{"formula": "tetragonal Ti2Zn5Ir", "sg": "#139", "xc": "DFT-PBEsol", "mass density [g/cm³]": 8.992, "average nearest-neighbour interatomic distance [angstrom]": 2.653, "cell parameter a [angstrom]": 5.306, "lattice constant c [angstrom]": 8.066, "Ir–neighbour distance averaged over the 12 closest atoms [angstrom]": 2.720, "Zn–neighbour distance averaged over the 12 closest atoms [angstrom]": 2.720}
{"formula": "orthorhombic ordered Ba0.5Sr0.5LaAu4", "sg": "#71", "xc": "DFT-r2SCAN", "mass density [g/cm³]": 11.15, "average nearest-neighbour interatomic distance [angstrom]": 2.958, "cell parameter a [angstrom]": 4.715, "unit-cell edge length b [angstrom]": 8.405, "lattice constant c [angstrom]": 15.63, "Ba–neighbour distance averaged over the 14 closest atoms [angstrom]": 3.584}